DFT results

Compound & Space group & Method & Calculated band gap [eV] \\
\hline
orthorhombic Na$_3$AuO$_2$ & Ibam & DFT-HSE06 & 2.4 \\
CsNaTh5Sb6 & R3m & r2SCAN+rVV10 & 0.0 \\